Simulation summary

We ran HSE06 on r2SCAN geometries on an In atom (bonded to 5 O; 3.66 Å from the defect) at an O vacancy (charge 0; the missing O was bonded to 2 In and 2 Zn; nearest metals In at 1.5 Å, Zn at 2.3 Å, In at 2.3 Å, Zn at 3.3 Å and Ga at 3.4 Å) in low-density a-InGaZnO$_4$ (ρ = 5.24 g/cm³) (remark: such values missed their lab check, which had only other elements; a learned potential made the glass) and found that its nuclear quadrupole interaction constant C_Q(¹¹⁵In) is 194 MHz.

When an In atom (bonded to 5 O at 2.05 to 2.40 Å) in amorphous In-Ga-Zn-O (In:Ga:Zn = 2:1:1) (pristine structure from quench run 7) is calculated with r²SCAN (remark: such values missed their lab check, which had only other elements; a learned potential made the glass), the nuclear quadrupole interaction constant C_Q(¹¹⁵In) is -240 MHz and the quadrupolar asymmetry is 0.31.

We ran LAK on r2SCAN geometries on an In atom (bonded to 5 O at 2.09 to 2.21 Å) in amorphous In-Zn oxide (In:Zn = 2:1) (defect-free, quenched sample 2) (remark: such values missed their lab check, which had only other elements; a learned potential made the glass) and found that its nuclear quadrupole interaction constant C_Q(¹¹⁵In) is 312 MHz.

We ran HSE06 on r2SCAN geometries on an In atom (bonded to 6 O; 2.66 Å from the defect) at an O vacancy (charge +2; the missing O was bonded to 4 In; nearest metals In at 2.0 Å, In at 2.4 Å, In at 2.5 Å, In at 2.7 Å and In at 3.2 Å) in a-In$_2$O$_3$ (remark: such values missed their lab check, which had only other elements; a learned potential made the glass; includes a lasting rearrangement of the glass; the sign means little, as η is near 1) and found that its nuclear quadrupole interaction constant C_Q(¹¹⁵In) is 162 MHz.

We ran LAK on r2SCAN geometries on an In atom (bonded to 6 O; 2.80 Å from the defect) at interstitial H (charge +1; as a hydroxyl; nearest metals In at 2.5 Å, In at 2.7 Å, In at 2.8 Å, In at 2.8 Å and In at 2.9 Å) in amorphous In-Zn oxide (In:Zn = 5:1) (remark: such values missed their lab check, which had only other elements; a learned potential made the glass) and found that its nuclear quadrupole interaction constant C_Q(¹¹⁵In) is 196 MHz.

We ran r²SCAN on an In atom (bonded to 5 O; 3.00 Å from the defect) at interstitial H (charge +1; as a hydroxyl; nearest metals Zn at 2.5 Å, Zn at 2.6 Å, In at 2.7 Å, In at 3.0 Å and Zn at 3.3 Å) in amorphous In-Ga-Zn-O (In:Ga:Zn = 5:1:6) (remark: such values missed their lab check, which had only other elements; a learned potential made the glass) and found that its nuclear quadrupole interaction constant C_Q(¹¹⁵In) is 360 MHz and its quadrupolar asymmetry is 0.75.

When an In atom (bonded to 5 O at 2.05 to 2.27 Å) in amorphous In-Ga-Zn oxide (In:Ga:Zn = 10:1:1) (defect-free, quenched sample 1) is calculated with HSE06 on r2SCAN geometries (remark: such values missed their lab check, which had only other elements; a learned potential made the glass; the sign means little, as η is near 1), the nuclear quadrupole interaction constant C_Q(¹¹⁵In) is -192 MHz.

We ran HSE06 on r2SCAN geometries on an In atom (bonded to 6 O; 3.84 Å from the defect) at interstitial H (charge -1; as H on metal; nearest metals Ga at 1.5 Å, In at 2.3 Å, In at 2.5 Å, In at 3.3 Å and Ga at 3.4 Å) in amorphous InGaO_x (In/Ga = 3/1) (remark: such values missed their lab check, which had only other elements; a learned potential made the glass; usually not the lowest form at this charge; includes a lasting rearrangement of the glass) and found that its nuclear quadrupole interaction constant C_Q(¹¹⁵In) is -137 MHz.

We ran HSE06 on r2SCAN geometries on an In atom (bonded to 5 O at 2.05 to 2.19 Å) in amorphous In-Ga-Zn-O (In:Ga:Zn = 1:3:6) (pristine structure from quench run 1) (remark: such values missed their lab check, which had only other elements; a learned potential made the glass) and found that its nuclear quadrupole interaction constant C_Q(¹¹⁵In) is -208 MHz.

When an In atom (bonded to 5 O; 2.72 Å from the defect) at interstitial H (charge +1; as a hydroxyl; nearest metals Zn at 2.3 Å, In at 2.5 Å, Zn at 2.6 Å, In at 2.7 Å and Zn at 3.2 Å) in amorphous In-Ga-Zn-O (In:Ga:Zn = 1:1:2) is calculated with HSE06 on r2SCAN geometries (remark: such values missed their lab check, which had only other elements; a learned potential made the glass), the nuclear quadrupole interaction constant C_Q(¹¹⁵In) is 206 MHz.

We ran HSE06 on r2SCAN geometries on an In atom (neighbours O at 2.06, 2.10, 2.12 and 2.15 Å; H at 1.88 Å; nearest metal Ga at 3.18 Å; 1.88 Å from the defect) at interstitial H (charge -1; as H on metal; nearest metals In at 1.9 Å, In at 1.9 Å, In at 2.8 Å, In at 3.0 Å and In at 3.3 Å) in amorphous InGaO_x (In/Ga = 2/1) (remark: such values missed their lab check, which had only other elements; a learned potential made the glass; usually not the lowest form at this charge; includes a lasting rearrangement of the glass) and found that its nuclear quadrupole interaction constant C_Q(¹¹⁵In) is 199 MHz and its quadrupolar asymmetry is 0.59.

When an In atom (bonded to 6 O; 2.58 Å from the defect) at interstitial H (charge -1; as a hydroxyl; nearest metals Zn at 2.4 Å, In at 2.5 Å, Zn at 2.6 Å, In at 2.6 Å and Zn at 2.8 Å) in amorphous InZnO_x (In/Zn = 1/3) is calculated with r²SCAN (remark: such values missed their lab check, which had only other elements; a learned potential made the glass; metals trap two of the electrons, and in HSE06 such forms are almost never as stable as charge +1; includes a lasting rearrangement of the glass), the nuclear quadrupole interaction constant C_Q(¹¹⁵In) is 204 MHz and the quadrupolar asymmetry is 0.09.

We ran LAK on r2SCAN geometries on an In atom (bonded to 5 O; 3.65 Å from the defect) at interstitial H (charge -1; as a hydroxyl; nearest metals In at 2.4 Å, Zn at 2.5 Å, In at 2.5 Å, In at 2.8 Å and In at 2.9 Å) in amorphous In-Ga-Zn oxide (In:Ga:Zn = 4:1:1) (remark: such values missed their lab check, which had only other elements; a learned potential made the glass; metals trap two of the electrons, and in HSE06 such forms are almost never as stable as charge +1; includes a lasting rearrangement of the glass) and found that its nuclear quadrupole interaction constant C_Q(¹¹⁵In) is 246 MHz.

When an In atom (bonded to 6 O; 2.96 Å from the defect) at an O vacancy holding two H (charge +2; as one H on metal and a hydroxyl; the missing O was bonded to 2 In, 1 Ga and 1 Zn; nearest metals Zn at 1.9 Å, In at 2.2 Å, Ga at 2.4 Å, In at 2.6 Å and Zn at 3.2 Å) in amorphous In-Ga-Zn oxide (In:Ga:Zn = 2:1:2) is calculated with LAK on r2SCAN geometries (remark: such values missed their lab check, which had only other elements; a learned potential made the glass), the nuclear quadrupole interaction constant C_Q(¹¹⁵In) is 143 MHz.

When an In atom (with a share of the trapped electrons; neighbours O at 2.12, 2.16, 2.18 and 2.57 Å; nearest metal Zn at 2.93 Å; 1.77 Å from the defect) at an O vacancy (charge 0; the missing O was bonded to 2 In and 2 Zn; nearest metals In at 1.8 Å, Zn at 2.0 Å, Zn at 2.1 Å, In at 2.4 Å and Zn at 3.2 Å) in amorphous In-Ga-Zn-O (In:Ga:Zn = 3:1:1) is calculated with r²SCAN (remark: such values missed their lab check, which had only other elements; a learned potential made the glass), the nuclear quadrupole interaction constant C_Q(¹¹⁵In) is 322 MHz and the quadrupolar asymmetry is 0.11.

When an In atom (bonded to 7 O; 2.69 Å from the defect) at interstitial H (charge +1; as a hydroxyl; nearest metals In at 2.6 Å, In at 2.7 Å, In at 2.7 Å, In at 3.0 Å and Ga at 3.0 Å) in amorphous InGaO_x (In/Ga = 1/1) is calculated with r²SCAN (remark: such values missed their lab check, which had only other elements; a learned potential made the glass; includes a lasting rearrangement of the glass), the nuclear quadrupole interaction constant C_Q(¹¹⁵In) is -198 MHz and the quadrupolar asymmetry is 0.71.